First-principles data

[GW (G₀W₀@HSE06)] TiSiO4 (space group Cmmm): calculated electronic band gap = 3.3 eV
[DFT (LDA)] CsRbHCl (space group R3m): calculated electronic band gap = 2.8 eV